Computed values

## Sn5Si7 (tin silicide) (Cm)
DFT (PBEsol) results
volume: 27.1 A^3/atom

## SrN3I (P21/m)
vdW-DF-cx results
remark: doubtful
conduction-band effective mass: 1.68 m0